Computed values

| Compound | Space group | Case | Method | Result | measured |
|---|---|---|---|---|---|
| Cu3Li | Pm-3m | - | GGA-PBEsol | ΔEf 0.0 eV atom⁻¹ | - |
| K2TaNbO6 | R3m | 2 + 2 superlattice | r²SCAN | threshold energy for strong absorption (10 per micrometer) 3.501 eV; reflectance at 589 nm 16.58 %; real part of the complex refractive index at 589 nm 2.374; extinction coefficient κ (λ = 589 nm) 0.000; real part of the complex refractive index at 193 nm 1.357; extinction coefficient κ (λ = 193 nm) 1.505 | KTa0.5Nb0.5O3 (alloy): refractive index = 2.275 (film, at 488 nm) |
| NiCoPt4 | P4/nmm | m/n superlattice, m = 2, n = 2 | GGA-PBEsol | theoretical energy gap 0.0 eV | - |
| VZn2Se2S2 | P-4 | m/n superlattice, m = 2, n = 2 | SCAN | D(E) averaged from about 0.4 eV below to about 0.4 eV above EF 0.261 states/eV per atom; spin polarization around the Fermi energy 99.11 %; max. atomic spin moment ms 1.244 μ_B | - |